Simulation summary

According to M06-SX, Al3NAs2 in I-4m2 (-0.75% uniaxial strain along [110]) has a calculated minimum direct band gap of 1.123 eV.
According to DD-RSH-CAM+SOC, Na2SiTeO6 in R3, #146 has a calculated minimum direct band gap of 7.746 eV.
As measured, CrSi2 (P6222) has a smallest direct gap of 0.67 eV (optical absorption). At the GW (G0W0@r2SCAN) level, C40 chromium disilicide in P6_222, #180 shows a calculated minimum direct band gap of 0.813 eV.
According to DFT (r2SCAN), AlGa2BN4 in R3m, #160 has a calculated minimum direct band gap of 3.336 eV.